{"formula": "2×1-reconstructed silicon (001) surface passivated with hydrogen", "case": "reaction SiH3CH3(g) + H* → SiH2CH3* + H2(g) (exchange with a surface group; the two bonds swap partners) at a surface Ge atom next to Ge, lateral cell size 2.36 nm²", "xc": "HSE06-D3(BJ)//r2SCAN+rVV10 with a CCSD(T) cluster correction", "remark": "not checked against measurements", "reaction barrier with respect to the adsorbed initial state [eV]": 2.37, "TS energy relative to isolated reactants [eV]": 2.06, "backward activation energy from the adsorbed product complex [eV]": 2.42, "effective activation barrier E_eff (maximum height of any state above any preceding state, desorption included) [eV]": 2.37}
{"formula": "Si(100) (2×1) surface with two H per dimer, one on each dimer atom", "case": "reaction Si-H* + Si(nPr)Cl3 → Si-Si(nPr)Cl2* + HCl (ligand exchange on a hydrogen-ended surface), lateral cell area of 1.18 nm²", "xc": "ωB97M-V//r2SCAN+rVV10", "remark": "not checked against measurements", "energy barrier measured from the adsorbed state [eV]": 2.00, "ETS relative to separated reactants [eV]": 1.52, "backward barrier from the adsorbed products [eV]": 1.32, "ΔE‡_overall, largest rise from any state to a subsequent one, desorption step included [eV]": 2.00}
{"formula": "amorphous HfO2 surface bearing 6.7 OH groups per nm²", "case": "reaction O-H* + Ti(NMe2)4 → O-Ti(NMe2)3* + HNMe2 (Ti(NMe2)4 = tetrakis(dimethylamido)titanium), slab cell with a surface area of 1.19 nm²", "xc": "ωB97M-V//r2SCAN+rVV10", "remark": "r2SCAN+rVV10 missed its lab check on barriers; includes a rearrangement of the surface; one patch of a glass that a learned potential made; other bonds change too", "reaction barrier from the adsorbed state [eV]": 0.22}
{"formula": "OH-terminated α-cristobalite SiO2(101), 4.9 single SiOH/nm²", "case": "reaction O-Hf(NEtMe)3* + H2S → O-Hf(NEtMe)2(SH)* + HNEtMe (co-reactant's ligand exchange; following O-H* + Hf(NEtMe)4 → O-Hf(NEtMe)3* + HNEtMe; the grafted Hf is bonded to one O and one OH of the surface), lateral cell area of 1.63 nm²", "xc": "r2SCAN+rVV10", "remark": "this method missed its lab check on barriers; a lower path may exist; the saddle may be that of another motion", "energy barrier measured from the adsorbed state [eV]": 0.41, "ETS relative to separated reactants [eV]": -0.07, "backward barrier from the adsorbed products [eV]": 0.60, "ΔE‡_overall, largest rise from any state to a subsequent one, desorption step included [eV]": 0.45}
{"formula": "clean Ge(001)-(2×1)", "case": "reaction GaCl3(g) → GaCl2* + Cl* (dissociative adsorption; the two halves go to opposite ends of two neighbouring dimers) at whichever two nearby dimer atoms give the lowest path (bare Ge and bare Ge), lateral cell area of 2.56 nm²", "xc": "rev-vdW-DF2//r2SCAN+rVV10", "remark": "r2SCAN+rVV10 missed its lab check on barriers; a higher saddle may lie on the way; a lower path may exist", "energy barrier measured from the adsorbed state [eV]": 0.46, "ETS relative to separated reactants [eV]": -1.52}
{"formula": "β-Si3N4(0001) functionalized with 6.0 NH2 and 6.0 NH per square nanometer", "case": "reaction N-H* + SiH2Cl2 → N-SiHCl2* + H2 (first ligand exchange), lateral cell size 1.50 nm²", "xc": "rev-vdW-DF2//r2SCAN+rVV10", "remark": "r2SCAN+rVV10 missed its lab check on barriers; other bonds change too", "reaction barrier with respect to the adsorbed initial state [eV]": 1.15, "TS energy relative to isolated reactants [eV]": 0.65, "backward activation energy from the adsorbed product complex [eV]": 1.72, "effective activation barrier E_eff (maximum height of any state above any preceding state, desorption included) [eV]": 1.15}
{"formula": "4H-SiC(0001) with bilayer-height steps and H termination away from the reaction site", "case": "reaction C2H5* → H* + C2H4(g) (β-hydride elimination; the group's β H atom goes to the C atom that bore the alkyl) at two neighbouring atoms of a step's edge (C-C2H5 and C-H), lateral cell area of 2.62 nm²", "xc": "ωB97M-V//r2SCAN+rVV10 with a CCSD(T) cluster correction", "remark": "not checked against measurements; a lower path may exist", "forward reaction barrier, Ea,fwd [eV]": 3.76, "backward barrier from the adsorbed products [eV]": 3.53}
{"formula": "silicon-rich hydrogenated amorphous silicon nitride (SiN:H) with 13% H (modelled as Si52N56H16)", "case": "reaction Si-N + HF → Si-F + H-N of one molecule with one Si-N bond, at the bond with the lowest transition state found", "xc": "rev-vdW-DF2 on r2SCAN+rVV10 geometries", "remark": "barely checked against measurements; the glass is a bond-switching model; probably about 0.2 eV too low, to judge by coupled cluster on molecules; the molecule may have easier ways to react; the attacked bond doesn't fully break", "ETS − E(lowest state of the molecule beside the bond) [eV]": 0.41}